Task: estimate the DFT (r2SCAN) result for Mg₃As₂O₈ [P2₁/c].
Answer: shear modulus G 39.2 GPa, E 99.6 GPa, Poisson coefficient 0.27, theoretical density 3.39 g/cm³, B 67.3 GPa and universal anisotropy index (5G_V/GR + KV/KR − 6) 0.50

Q: What does DFT (r2SCAN) give for KFe2Se3 [Cmcm]?
A: The shear modulus G is 9.8 GPa, the E is 25.1 GPa, the Poisson coefficient is 0.28, the theoretical density is 4.12 g/cm³, the B is 18.3 GPa and the universal anisotropy index (5G_V/GR + KV/KR − 6) is 1.4.

Task: estimate the DFT (r2SCAN) result for CuNi₂Ca₄C₅ [C2/m].
Answer: shear modulus G 34.4 GPa, E 90.5 GPa, Poisson coefficient 0.32, theoretical density 3.52 g/cm³, B 80.6 GPa and universal anisotropy index (5G_V/GR + KV/KR − 6) 2.7

Task: estimate the DFT (r2SCAN) result for Ga₄AuPd₃ [R3].
Answer: shear modulus G 55.1 GPa, E 146 GPa, Poisson coefficient 0.32, theoretical density 10.8 g/cm³, B 138 GPa and universal anisotropy index (5G_V/GR + KV/KR − 6) 0.06

Task: estimate the DFT (r2SCAN) result for ScAu4 [I4/m].
Answer: shear modulus G 43.6 GPa, E 119 GPa, Poisson coefficient 0.36, theoretical density 15.6 g/cm³, B 144 GPa and universal anisotropy index (5G_V/GR + KV/KR − 6) 0.81

Q: What does DFT (r2SCAN) give for Cu₂Y₅Sb [I4/mcm]?
A: The shear modulus G is 24.7 GPa, the E is 65.7 GPa, the Poisson coefficient is 0.33, the theoretical density is 5.70 g/cm³, the B is 63.9 GPa and the universal anisotropy index (5G_V/GR + KV/KR − 6) is 0.90.

Q: What does r2SCAN+rVV10 give for C₈H₁₀N₁₄O₄ [P-1]?
A: The shear modulus G is 8.3 GPa, the E is 21.6 GPa, the Poisson coefficient is 0.30, the theoretical density is 1.78 g/cm³, the B is 16.4 GPa and the universal anisotropy index (5G_V/GR + KV/KR − 6) is 4.2.

Q: What does DFT (r2SCAN) give for Zn₃IrBa [Pm-3m]?
A: The shear modulus G is 27.3 GPa, the E is 73.2 GPa, the Poisson coefficient is 0.34, the theoretical density is 7.56 g/cm³, the B is 76.4 GPa and the universal anisotropy index (5G_V/GR + KV/KR − 6) is 6.9.

Task: estimate the r2SCAN+rVV10 result for AuAgF₅ [C2/c].
Answer: shear modulus G 12.2 GPa, E 32.9 GPa, Poisson coefficient 0.35, theoretical density 7.15 g/cm³, B 24.4 GPa and universal anisotropy index (5G_V/GR + KV/KR − 6) 9.2

Task: estimate the DFT (r2SCAN) result for Al₈Mg₃La [P3m1].
Answer: shear modulus G 32.6 GPa, E 84.4 GPa, Poisson coefficient 0.29, theoretical density 3.04 g/cm³, B 68.2 GPa and universal anisotropy index (5G_V/GR + KV/KR − 6) 0.11

Task: estimate the r2SCAN+rVV10 result for C₉H₉N₃O₄ [P-1].
Answer: shear modulus G 6.4 GPa, E 17.0 GPa, Poisson coefficient 0.32, theoretical density 1.56 g/cm³, B 14.4 GPa and universal anisotropy index (5G_V/GR + KV/KR − 6) 9.6

Task: estimate the DFT (r2SCAN) result for ZnPd₂Y₃ [P4/mmm].
Answer: shear modulus G 33.2 GPa, E 88.0 GPa, Poisson coefficient 0.33, theoretical density 6.93 g/cm³, B 84.1 GPa and universal anisotropy index (5G_V/GR + KV/KR − 6) 0.12